the gas-phase dissociative electron attachment e⁻ + TaEtCl4 → TaCl4⁻ + C2H5 was studied in CCSD(T)//ωB97X-D3(BJ) (remark: not checked against measurements; a ground state's spin is unsure), where its thermochemical threshold energy at 0 K equals 0.43 eV.

Within CCSD(T)//ωB97X-D3(BJ), the gas-phase dissociative electron attachment e⁻ + GaBr3(NCMe) → GaBr3⁻ + MeCN (NCMe: acetonitrile) (remark: not checked against measurements) is found to have a thermochemical threshold energy at 0 K of -1.14 eV.

neutral loss of CO on electron ionization of gaseous Co(CF3)(CO)3 (products: Co(CF3)(CO)2⁺ + CO + 2 e⁻) was studied in PBE0-D3(BJ)//ωB97X-D3(BJ) (remark: not checked against measurements; a ground state's spin is unsure), where its thermochemical threshold energy at 0 K equals 9.12 eV.

the gas-phase ion-pair formation e⁻ + IrCp(NH3) → Ir(NH3)⁺ + Cp⁻ + e⁻ was studied in CCSD(T)//ωB97X-D3(BJ) (remark: not checked against measurements), where its thermochemical threshold energy at 0 K equals 8.76 eV.

Within B2GP-PLYP-D3(BJ)//ωB97X-D3(BJ), the gas-phase dissociative electron attachment e⁻ + YCl2(NMe2) → YCl2 + NMe2⁻ (remark: not checked against measurements) is found to have a thermochemical threshold energy at 0 K of 3.33 eV.

the gas-phase dissociative ionization e⁻ + CoCl2(OMe2) → CoCl2 + Me2O⁺ + 2 e⁻ was studied in CCSD(T)//ωB97X-D3(BJ) (remark: not checked against measurements), where its thermochemical threshold energy at 0 K equals 10.91 eV.

Within PBE0-D3(BJ)//ωB97X-D3(BJ), dissociative electron attachment to gas-phase AsH2(NiPr2) producing AsH2⁻ and NiPr2 (remark: not checked against measurements) is found to have a thermochemical threshold energy at 0 K of 0.92 eV.

the gas-phase dissociative ionization e⁻ + La(iPrCp) → La + iPrCp⁺ (rearranged) + 2 e⁻ was studied in CCSD(T)//ωB97X-D3(BJ) (remark: not checked against measurements; a ground state's spin is unsure; spin-contaminated; an atom's spin-orbit lowering may be too small), where its thermochemical threshold energy at 0 K equals 11.19 eV.

Within B2GP-PLYP-D3(BJ)//ωB97X-D3(BJ), the gas-phase dissociative electron attachment e⁻ + Ti(NEt2)4 → Ti(NEt2)3 + NEt2⁻ (remark: not checked against measurements) is found to have a thermochemical threshold energy at 0 K of 2.92 eV.

the gas-phase dissociative ionization e⁻ + In(NH2)(NHtBu)2 → In(NHtBu)2⁺ + NH2 + 2 e⁻ was studied in ωB97M-V//ωB97X-D3(BJ) (remark: not checked against measurements), where its thermochemical threshold energy at 0 K equals 9.02 eV.

Within CCSD(T)//ωB97X-D3(BJ), the gas-phase dissociative electron attachment e⁻ + Fe(C4H6)(CO) → Fe(CO)⁻ + 1,3-C4H6 (ligand: butadiene) (remark: not checked against measurements; some of this molecule's thresholds have a large triples correction) is found to have a thermochemical threshold energy at 0 K of 1.42 eV.

the gas-phase dissociative electron attachment e⁻ + Ti(iPr)Cl3 → Ti(iPr)Cl2 + Cl⁻ was studied in CCSD(T)//ωB97X-D3(BJ) (remark: not checked against measurements; some of this molecule's thresholds have a large triples correction), where its thermochemical threshold energy at 0 K equals 0.90 eV.

Within PBE0-D3(BJ)//ωB97X-D3(BJ), the gas-phase ion-pair formation e⁻ + YCp2(SiH3) → YCp2⁺ + SiH3⁻ + e⁻ (remark: not checked against measurements) is found to have a thermochemical threshold energy at 0 K of 6.18 eV.

the gas-phase dissociative electron attachment e⁻ + Sc(NH2)(NEtMe)2 → Sc(NEtMe)2⁻ + NH2 was studied in ωB97M-V//ωB97X-D3(BJ) (remark: not checked against measurements), where its thermochemical threshold energy at 0 K equals 3.78 eV.

the gas-phase dissociative electron attachment e⁻ + Si(OMe)3(Me-amd) → Si(OMe)2(Me-amd) + OCH3⁻ (Me-amd: N,N'-dimethylacetamidinato) was studied in ωB97M-V//ωB97X-D3(BJ) (remark: not checked against measurements), where its thermochemical threshold energy at 0 K equals 3.25 eV.

Within ωB97M-V//ωB97X-D3(BJ), the gas-phase dissociative ionization e⁻ + WO2(NEt2)2 → WO2(NEt2) + NEt2⁺ (rearranged) + 2 e⁻ (remark: not checked against measurements) is found to have a thermochemical threshold energy at 0 K of 8.92 eV.

the gas-phase dissociative ionization e⁻ + Se(tBu)2 → Se(tBu) + tBu⁺ + 2 e⁻ was studied in ωB97M-V//ωB97X-D3(BJ) (remark: not checked against measurements), where its thermochemical threshold energy at 0 K equals 8.95 eV.

Within ωB97M-V//ωB97X-D3(BJ), neutral loss of NiPr2 on electron ionization of gaseous TaCl4(NiPr2) (products: TaCl4⁺ + NiPr2 + 2 e⁻) (remark: not checked against measurements) is found to have a thermochemical threshold energy at 0 K of 10.45 eV.

the gas-phase dissociative ionization e⁻ + Al(NEtMe)2 → Al(NEtMe)⁺ + NEtMe + 2 e⁻ was studied in CCSD(T)//ωB97X-D3(BJ) (remark: not checked against measurements), where its thermochemical threshold energy at 0 K equals 9.85 eV.

Within r2SCAN-D4//ωB97X-D3(BJ), the gas-phase dissociative electron attachment e⁻ + Zr(NCO)(NMe2)3 → Zr(NMe2)3⁻ + NCO (remark: not checked against measurements) is found to have a thermochemical threshold energy at 0 K of 5.24 eV.

Within CCSD(T)//ωB97X-D3(BJ), the gas-phase dissociative ionization e⁻ + InCl2(NEtMe) → InCl2⁺ + NEtMe + 2 e⁻ (remark: not checked against measurements) is found to have a thermochemical threshold energy at 0 K of 10.61 eV.

Within CCSD(T)//ωB97X-D3(BJ), the gas-phase dissociative ionization e⁻ + Si(NMe2)2(OH) → Si(NMe2)(OH)⁺ + NMe2 + 2 e⁻ (remark: not checked against measurements) is found to have a thermochemical threshold energy at 0 K of 10.17 eV.

electron-impact cracking of WF4(OH) gas to WF3(OH)⁺ + F + 2e⁻ was studied in CCSD(T)//ωB97X-D3(BJ) (remark: not checked against measurements), where its thermochemical threshold energy at 0 K equals 13.16 eV.

the gas-phase dissociative ionization e⁻ + Ti(SiH3)(NMe2)3 → Ti(NMe2)3 + SiH3⁺ + 2 e⁻ was studied in r2SCAN-D4//ωB97X-D3(BJ) (remark: not checked against measurements), where its thermochemical threshold energy at 0 K equals 10.80 eV.